Computed values

BEEF-vdW predicts that As replacing Bi (As_Bi) (site 2 of 2) in Bi2SbSe3 [P-3m1] (1 in 12) has a substitution energy E_sub of 0.82 eV. DFT-r2SCAN predicts that Cd substituting for In (11-fold site) in CaPtIn5 [P4/mmm] (1 in 20) has a substitution energy E_sub of 0.12 eV. AM05 gives Sn substituting for Al in Ti2Cu3Al [P63/mmc] (1 in 6) (remark: doubtful: it includes the strain energy of another functional's geometry) a substitution energy E_sub of 0.32 eV. DFT-HSE06 gives Zn replacing In (Zn_In) (6-fold site) in brownmillerite Ba2In2O5 (1 in 8) a substitution energy E_sub of 2.67 eV. r2SCAN+D3(BJ) gives Rb replacing Ba (Rb_Ba) in Ba2LaRuO6 [R-3] (1 in 6) (remark: not the ground state) a substitution energy E_sub of 3.93 eV. rVV10 predicts that P replacing Se (P_Se) in ordered ZrS1.5Se0.5 [C2/m] (1 in 6) has a substitution energy E_sub of 2.03 eV. PET-OMat-S (machine-learned potential) predicts that Bi replacing Sn (Bi_Sn) (6-fold site) in CuMn2Sn2 [P2/c] (1 in 12) has a substitution energy E_sub of 0.79 eV. DFT-PBEsol gives Cu replacing In (Cu_In) in damiaoite (PtIn2) (1 in 16) (remark: doubtful) a substitution energy E_sub of 1.16 eV. DFT-r2SCAN gives Ta replacing Ti (Ta_Ti) in ordered Hf0.75Ti0.25C [C2/m] (1 in 6) a substitution energy E_sub of -0.14 eV. PET-OMat-S (machine-learned potential) predicts that Ta substituting for W in WMo2Cr [P4mm] (1 in 8) has a substitution energy E_sub of -0.46 eV. PET-OMAD-S (machine-learned potential) gives S substituting for P (8-fold site) in La2Cu2P3 [P-1] (1 in 12) a substitution energy E_sub of -1.03 eV. MACE-MPA-0 (machine-learned potential) predicts that O substituting for B in Ba2Pt6BGe [R-3m] (1 in 4) has a substitution energy E_sub of 0.00 eV.